{"formula": "Pd3H2", "sg": "P-3m1", "xc": "r²SCAN", "density [g/cm³]": 10.64, "states at Fermi level [per eV per atom]": 0.25}
{"formula": "La2GeSe", "sg": "P4/mmm", "xc": "r2SCAN+rVV10", "density [g/cm³]": 6.09, "energy above competing phases [meV/atom]": -4, "cohesive energy [eV/atom]": 5.50, "states at Fermi level [per eV per atom]": 0.23}
{"formula": "Cu2InCrS4", "sg": "Cm", "xc": "r²SCAN", "density [g/cm³]": 4.89, "energy above competing phases [meV/atom]": 59, "cohesive energy [eV/atom]": 3.84}
{"formula": "Y2AsO4(N3)", "sg": "P-1", "xc": "r2SCAN+rVV10", "density [g/cm³]": 4.11, "energy above competing phases [meV/atom]": 122, "cohesive energy [eV/atom]": 5.86}
{"formula": "LiOCN", "sg": "R3m", "xc": "rev-vdW-DF2", "density [g/cm³]": 1.88, "energy above competing phases [meV/atom]": 107}
{"formula": "ordered ZnSe0.5S0.5", "sg": "P-4m2", "xc": "r²SCAN", "density [g/cm³]": 4.76, "energy above competing phases [meV/atom]": 10, "cohesive energy [eV/atom]": 3.01}
{"formula": "cubic NiP2", "sg": "Pa-3", "xc": "r²SCAN", "density [g/cm³]": 4.98, "energy above competing phases [meV/atom]": 10, "cohesive energy [eV/atom]": 4.23, "states at Fermi level [per eV per atom]": 0.06, "measured": "density 4.7 g/cm³ (pyrite)"}
{"formula": "AlRhO3", "sg": "R-3", "xc": "r²SCAN", "density [g/cm³]": 6.14, "energy above competing phases [meV/atom]": 103, "cohesive energy [eV/atom]": 5.53}
{"formula": "Rb3AsSe4", "sg": "R3c", "xc": "r²SCAN", "density [g/cm³]": 3.79, "energy above competing phases [meV/atom]": 25, "cohesive energy [eV/atom]": 2.87}
{"formula": "KCd4As3", "sg": "R-3m", "xc": "r2SCAN+rVV10", "density [g/cm³]": 5.73, "energy above competing phases [meV/atom]": -27, "cohesive energy [eV/atom]": 2.26, "states at Fermi level [per eV per atom]": 0.01}
{"formula": "ordered Hg0.25Zn0.75", "sg": "P-6m2", "xc": "r²SCAN", "density [g/cm³]": 9.47, "energy above competing phases [meV/atom]": 161, "cohesive energy [eV/atom]": 1.06, "states at Fermi level [per eV per atom]": 0.21}
{"formula": "HfCrB2", "sg": "Amm2", "xc": "r²SCAN", "density [g/cm³]": 9.97, "cohesive energy [eV/atom]": 6.13, "states at Fermi level [per eV per atom]": 0.072}
{"formula": "3R-Nb2CS2", "xc": "r²SCAN", "density [g/cm³]": 5.24, "energy above competing phases [meV/atom]": 36, "cohesive energy [eV/atom]": 6.31, "states at Fermi level [per eV per atom]": 0.31}
{"formula": "SrAlSi3", "sg": "I4mm", "xc": "r²SCAN", "density [g/cm³]": 3.25, "energy above competing phases [meV/atom]": 154, "cohesive energy [eV/atom]": 4.03, "states at Fermi level [per eV per atom]": 0.26}
{"formula": "MgF2", "sg": "I4/m", "xc": "r2SCAN+rVV10", "density [g/cm³]": 2.60, "energy above competing phases [meV/atom]": 79, "cohesive energy [eV/atom]": 4.99, "measured": "MgF2 (P42/mnm): cohesive energy 4.91 eV per atom (heats of formation); MgF2 (sellaite, P42/mnm): density 3.18 g/cm³"}
{"formula": "Cs2PtSn2", "sg": "Cmmm", "xc": "r2SCAN+rVV10", "density [g/cm³]": 5.98, "energy above competing phases [meV/atom]": 105, "cohesive energy [eV/atom]": 3.29, "states at Fermi level [per eV per atom]": 0.46}
{"formula": "MgB", "sg": "P63/mmc", "xc": "r2SCAN+rVV10", "density [g/cm³]": 2.32, "energy above competing phases [meV/atom]": 14, "cohesive energy [eV/atom]": 4.18, "states at Fermi level [per eV per atom]": 0.23}
{"formula": "MgAs", "sg": "F-43m", "xc": "r2SCAN+rVV10", "density [g/cm³]": 3.03, "energy above competing phases [meV/atom]": 580, "cohesive energy [eV/atom]": 2.52, "states at Fermi level [per eV per atom]": 1.12}
{"formula": "Y2GaSbO7", "sg": "Imma", "xc": "r²SCAN", "density [g/cm³]": 6.04, "energy above competing phases [meV/atom]": 2, "cohesive energy [eV/atom]": 5.87}
{"formula": "Li2CaTi2N4", "sg": "I41/acd", "xc": "r²SCAN", "density [g/cm³]": 2.92, "energy above competing phases [meV/atom]": 90}
{"formula": "CaPdH2", "sg": "P4/mmm", "xc": "r2SCAN+rVV10", "density [g/cm³]": 5.21, "energy above competing phases [meV/atom]": 16, "cohesive energy [eV/atom]": 3.45, "states at Fermi level [per eV per atom]": 0.25}
{"formula": "Rb2BaSnF6", "sg": "R3", "xc": "r²SCAN", "density [g/cm³]": 4.34, "cohesive energy [eV/atom]": 4.29}
{"formula": "RbLiSiF6", "sg": "P63mc", "xc": "r²SCAN", "density [g/cm³]": 3.16, "cohesive energy [eV/atom]": 4.72}
{"formula": "NaIn3Bi", "sg": "Cm", "xc": "r2SCAN+rVV10", "density [g/cm³]": 7.13, "cohesive energy [eV/atom]": 2.43, "states at Fermi level [per eV per atom]": 0.401}